crystal  system  functional  remark  result
TiN(111) slab capped by a complete O plane in place of the next N plane, with one O–H bond per three capping O atoms  surface Ti atom (bonded to 3 O and H, and to Cl of the adsorbate; 0.6 Å above the adsorbate-free surface's top heavy atom) beside intact adsorbed TaCl5, coverage 1.08 per nm²  r²SCAN on r²SCAN+rVV10 geometries  an idealized termination; a bond of the surface opens  Bader charge on Ti in the ground state 2.15 e; final-state Bader charge of Ti, including the core-hole charge 1.77 e
clean Rh(111) surface  Ti atom (bonded to 4 Br, and to 4 Rh of the surface) of intact adsorbed TiBr4, coverage 1.01 per nm²  r²SCAN on r²SCAN+rVV10 geometries  partly dissociated, with a bond stretched by over 18%  Bader charge on Ti in the ground state 1.55 e; final-state Bader charge of Ti, including the core-hole charge 1.21 e; Bader electron gain ΔN of the adsorbate in response to core ionization (overestimates the transferred charge) 1.21
single interstitial Ti atom in a-Ru₅₀Ti₅₀  relaxed from the largest voids, mean over sites  DFT (r2SCAN)  a learned potential made the glass  QTAIM charge of Ti at the saddle point of the hop with the smallest migration barrier 1.07 e; Bader atomic volume of Ti at the saddle point of the lowest-barrier jump 11.4 Å³; local magnetic moment of Ti at the transition state of the lowest-barrier jump 0.1 μ_B; first-neighbor distance of Ti at the saddle of the hop with the lowest activation energy 2.42 angstrom